DFT results

Task: estimate the v2-sregTM result for WNi5Al4 in P4/mmm (-1.5% biaxial strain in the (001) plane).
Answer: calculated energy gap 0.00 eV

Q: What does DFT-PBEsol give for BaSbAsO6 in P312 (remark: doubtful)?
A: The harmonic mean of the directional hole effective masses is 3.301 m0.